- Y$_{6}$MgZn$_{2}$ (Immm): r2SCAN meta-GGA plasma frequency 1.63 eV, rms Fermi velocity 1.90 ×10⁵ m/s, resistivity times mean free path 37.3 ×10⁻¹⁶ Ω m², lowest plasma frequency 1.24 eV, highest plasma frequency 1.96 eV, resistivity times mean free path along best axis 26.4 ×10⁻¹⁶ Ω m²
- Au$_{7}$ZnIn$_{2}$Sb$_{2}$ (I4/mmm): r2SCAN meta-GGA plasma frequency 5.79 eV, rms Fermi velocity 8.55 ×10⁵ m/s, resistivity times mean free path 14.3 ×10⁻¹⁶ Ω m², lowest plasma frequency 3.04 eV, highest plasma frequency 6.76 eV, resistivity times mean free path along best axis 10.7 ×10⁻¹⁶ Ω m²
- Ca$_{10}$Ge$_{6}$F (I$\bar{4}$2m): r2SCAN meta-GGA plasma frequency 0.95 eV, rms Fermi velocity 1.07 ×10⁵ m/s, resistivity times mean free path 65.6 ×10⁻¹⁶ Ω m², lowest plasma frequency 0.84 eV, highest plasma frequency 1.15 eV, resistivity times mean free path along best axis 46.5 ×10⁻¹⁶ Ω m²
- Zr$_{3}$C$_{2}$S (P6$_{3}$/mmc): r2SCAN meta-GGA plasma frequency 3.17 eV, rms Fermi velocity 5.66 ×10⁵ m/s, resistivity times mean free path 29.5 ×10⁻¹⁶ Ω m², lowest plasma frequency 2.62 eV, highest plasma frequency 3.41 eV, resistivity times mean free path along best axis 24.9 ×10⁻¹⁶ Ω m²
- RbAg$_{2}$MoBr$_{8}$ (P$\bar{1}$): r2SCAN+U+rVV10 plasma frequency 1.17 eV, rms Fermi velocity 1.80 ×10⁵ m/s, resistivity times mean free path 71.2 ×10⁻¹⁶ Ω m², lowest plasma frequency 0.61 eV, highest plasma frequency 1.73 eV, resistivity times mean free path along best axis 35.7 ×10⁻¹⁶ Ω m²
- EuBiO$_{2}$F (P2$_{1}$/m): r2SCAN meta-GGA plasma frequency 1.27 eV, rms Fermi velocity 0.96 ×10⁵ m/s, resistivity times mean free path 65.8 ×10⁻¹⁶ Ω m², lowest plasma frequency 0.50 eV, highest plasma frequency 2.06 eV, resistivity times mean free path along best axis 36.2 ×10⁻¹⁶ Ω m²
- Ca$_{5}$Pd$_{2}$Ag$_{2}$ (Cmce): r2SCAN meta-GGA plasma frequency 3.11 eV, rms Fermi velocity 4.12 ×10⁵ m/s, resistivity times mean free path 22.7 ×10⁻¹⁶ Ω m², lowest plasma frequency 2.94 eV, highest plasma frequency 3.31 eV, resistivity times mean free path along best axis 19.4 ×10⁻¹⁶ Ω m²
- ZrSnSe$_{2}$ (R$\bar{3}$m): r2SCAN+rVV10 plasma frequency 4.90 eV, rms Fermi velocity 7.05 ×10⁵ m/s, resistivity times mean free path 15.2 ×10⁻¹⁶ Ω m², lowest plasma frequency 3.80 eV, highest plasma frequency 5.37 eV, resistivity times mean free path along best axis 13.0 ×10⁻¹⁶ Ω m²
- NbNi6Al (P-6m2): r2SCAN meta-GGA plasma frequency 1.80 eV, rms Fermi velocity 2.19 ×10⁵ m/s, resistivity times mean free path 41.7 ×10⁻¹⁶ Ω m², lowest plasma frequency 1.73 eV, highest plasma frequency 1.92 eV, resistivity times mean free path along best axis 28.3 ×10⁻¹⁶ Ω m²
- ScAu8 (I4/mmm): r2SCAN meta-GGA plasma frequency 5.19 eV, rms Fermi velocity 6.81 ×10⁵ m/s, resistivity times mean free path 13.4 ×10⁻¹⁶ Ω m², lowest plasma frequency 4.95 eV, highest plasma frequency 5.62 eV, resistivity times mean free path along best axis 12.0 ×10⁻¹⁶ Ω m²
- LaY$_{2}$ScIn$_{4}$ (R$\bar{3}$m): r2SCAN meta-GGA plasma frequency 3.61 eV, rms Fermi velocity 4.86 ×10⁵ m/s, resistivity times mean free path 21.6 ×10⁻¹⁶ Ω m², lowest plasma frequency 3.60 eV, highest plasma frequency 3.62 eV, resistivity times mean free path along best axis 21.4 ×10⁻¹⁶ Ω m²
- La$_{4}$SnGeO (Cmcm): r2SCAN meta-GGA plasma frequency 2.00 eV, rms Fermi velocity 2.41 ×10⁵ m/s, resistivity times mean free path 33.2 ×10⁻¹⁶ Ω m², lowest plasma frequency 1.69 eV, highest plasma frequency 2.21 eV, resistivity times mean free path along best axis 27.3 ×10⁻¹⁶ Ω m²
- ZrV$_{2}$P (Cmcm): r2SCAN meta-GGA plasma frequency 3.31 eV, rms Fermi velocity 3.76 ×10⁵ m/s, resistivity times mean free path 17.5 ×10⁻¹⁶ Ω m², lowest plasma frequency 2.82 eV, highest plasma frequency 3.75 eV, resistivity times mean free path along best axis 14.7 ×10⁻¹⁶ Ω m²
- CaNiAl (Pnma): r2SCAN meta-GGA plasma frequency 3.76 eV, rms Fermi velocity 4.52 ×10⁵ m/s, resistivity times mean free path 16.5 ×10⁻¹⁶ Ω m², lowest plasma frequency 2.44 eV, highest plasma frequency 4.83 eV, resistivity times mean free path along best axis 9.95 ×10⁻¹⁶ Ω m²
- CaHf$_{2}$Ni$_{9}$ (R$\bar{3}$m): r2SCAN meta-GGA plasma frequency 2.72 eV, rms Fermi velocity 2.23 ×10⁵ m/s, resistivity times mean free path 17.1 ×10⁻¹⁶ Ω m², lowest plasma frequency 2.36 eV, highest plasma frequency 2.88 eV, resistivity times mean free path along best axis 15.8 ×10⁻¹⁶ Ω m²
- Pt$_{4}$AgZn$_{5}$ (P4/mmm): r2SCAN meta-GGA plasma frequency 6.99 eV, rms Fermi velocity 11.1 ×10⁵ m/s, resistivity times mean free path 12.1 ×10⁻¹⁶ Ω m², lowest plasma frequency 6.49 eV, highest plasma frequency 7.89 eV, resistivity times mean free path along best axis 10.7 ×10⁻¹⁶ Ω m²